1. InGaZnO4 in the amorphous state, O atom (bonded to 2 In and 1 Ga; 3.86 Å from the defect) at an O vacancy (charge +2; the missing O was bonded to 1 In, 1 Ga and 2 Zn; nearest metals Zn at 2.2 Å, Zn at 2.4 Å, In at 2.4 Å, Ga at 3.0 Å and In at 3.6 Å): r2SCAN meta-GGA (remark: not checked against measurements; a learned potential made the glass; includes a lasting rearrangement of the glass; without the cell's charged background, about 0.2 eV higher per unit of positive charge; with the core hole its sign may differ) initial-state ΔBE(O 1s) vs. the O mean in the defect-free film -0.25 eV, initial-state O 1s core-level binding energy shift relative to the same atom in the defect-free structure -0.25 eV